## TiGeSi2O8 (space group Immm)
rSCAN results
mean electron effective mass: 1.18 electron masses

## TiGeC2 (space group P63mc)
DFT-PBE results
remark: doubtful
mean electron effective mass: 0.56 electron masses

## MgSn₂O₅ (space group No. 63), uniaxial [010] strain of +2%
DFT-PBEsol results
mean electron effective mass: 0.27 electron masses

## antimony(III) iodide (SbI₃) (space group No. 173), uniaxial [112̄0] strain of -3.6%
GLLB-SC results
mean electron effective mass: 0.48 electron masses

## SnSiO₄ (space group No. 31)
vdW-DF-C09 results
mean electron effective mass: 0.28 electron masses

## AlB₂N₃ (space group No. 194)
DFT-PBEsol results
mean electron effective mass: 0.71 electron masses

## α-trisilicon tetranitride (space group No. 159), uniaxial [0001] strain of -2.4%
DFT-PBE results
mean electron effective mass: 0.69 electron masses
observed: Si3N4 (amorphous): electron mass 0.5 m_e (film, approximate value)

## Ge₃Si₃N₈ (space group No. 5)
DFT-PBEsol results
mean electron effective mass: 0.37 electron masses

## Sn₃Ge₃N₈ (space group No. 6), biaxially strained by +1.5% in the (001) plane
BLYP results
mean electron effective mass: 0.15 electron masses

## CsInO2 (space group P63/mmc)
DFT (r2SCAN) results
mean electron effective mass: 0.32 electron masses

## RuIn₃ (space group No. 136), uniaxial [001] strain of +3%
DFT-PBEsol results
remark: doubtful: the gap is so narrow that the bands may be inverted
mean electron effective mass: 0.67 electron masses

## Li₅SbO (space group No. 216)
DFT-PBE results
mean electron effective mass: 0.13 electron masses